Calculated properties

When TiMoN₂ (P6₃/mmc) (shear strain of +2.25% between the [1-100] and [0001] directions) is calculated with WC, the D(E) averaged from about 0.2 eV below to about 0.2 eV above E_F is 0.435 states/eV per atom. We ran r2SCAN on Nb₅MoPt₄ (P4/mmm) and found that its D(E) averaged from about 0.2 eV below to about 0.2 eV above E_F is 0.942 states/eV per atom. When TiAgZn₆ (P4/mmm) is calculated with PBEsol, the D(E) averaged from about 0.2 eV below to about 0.2 eV above E_F is 0.363 states/eV per atom. When Sr₂IrBiO₆ (P-1) is calculated with PBEsol (remark: not the ground state), the D(E) averaged from about 0.2 eV below to about 0.2 eV above E_F is 0.551 states/eV per atom, the spin polarization P close to the Fermi level is -30.53 % and the maximum site-projected spin moment is 0.532 Bohr magnetons. We ran r2SCAN+rVV10 on Pd₂Pt₄Ge₃ (Amm2) (+2% strain along the [010] axis, no transverse cell relaxation) and found that its D(E) averaged from about 0.2 eV below to about 0.2 eV above E_F is 0.225 states/eV per atom. We ran OFR2 on La2N (P63mc) and found that its D(E) averaged from about 0.2 eV below to about 0.2 eV above E_F is 0.974 states/eV per atom. When Zr5NiZn4 (P4/mmm) is calculated with PBEsol (remark: doubtful: the average over energy may be far from the value at the Fermi level itself, and can even change the other way), the D(E) averaged from about 0.2 eV below to about 0.2 eV above E_F is 0.740 states/eV per atom. We ran HSE12s+SOC on Nb2V2C3 (C2/m) and found that its D(E) averaged from about 0.2 eV below to about 0.2 eV above E_F is 0.373 states/eV per atom. We ran N12-SX on trigonal BaSi2 (P-3m1) (+1.5% biaxial strain in the (11-20) plane) and found that its D(E) averaged from about 0.2 eV below to about 0.2 eV above E_F is 0.207 states/eV per atom and its average Fermi velocity is 6.750 10⁵ m/s. When NbRuIrCu (Pmmm) (biaxially strained by +2.4% in the (001) plane) is calculated with vdW-DF, the D(E) averaged from about 0.2 eV below to about 0.2 eV above E_F is 0.993 states/eV per atom, the average Fermi velocity is 2.809 10⁵ m/s, the energy relative to the unstrained structure is 15.28 meV atom⁻¹ and the half-trace of the in-plane stress tensor (compression negative) is 6.713 GPa. We ran PBEsol+SOC on Co₃Cu₅ (P4/mmm) and found that its D(E) averaged from about 0.2 eV below to about 0.2 eV above E_F is 0.891 states/eV per atom, its maximum site-projected spin moment is 1.595 Bohr magnetons and its max. abs. orbital moment on a single atom is 0.092 Bohr magnetons. When Mg₂Sc₆O (Fm-3m) (-4.5% biaxial strain parallel to (110), zero out-of-plane strain) is calculated with revTPSS, the D(E) averaged from about 0.2 eV below to about 0.2 eV above E_F is 1.007 states/eV per atom. We ran r2SCAN on Fe₄Ni₃Mn (Pmmm) and found that its D(E) averaged from about 0.2 eV below to about 0.2 eV above E_F is 0.634 states/eV per atom, its spin polarization P close to the Fermi level is -57.87 % and its maximum site-projected spin moment is 3.612 Bohr magnetons. When In3Te4 (C2/m) is calculated with BEEF-vdW, the D(E) averaged from about 0.2 eV below to about 0.2 eV above E_F is 0.295 states/eV per atom. We ran PBEsol on La₂ScO₂ (I4/mmm) and found that its D(E) averaged from about 0.2 eV below to about 0.2 eV above E_F is 1.774 states/eV per atom. When V₄ZnAlC₂ (P-6m2) (uniaxial strain ∥ [1-100]: +3%) is calculated with PBEsol, the D(E) averaged from about 0.2 eV below to about 0.2 eV above E_F is 0.554 states/eV per atom, the energy relative to the unstrained structure is 9.680 meV atom⁻¹ and the tension-positive uniaxial stress is 8.820 GPa.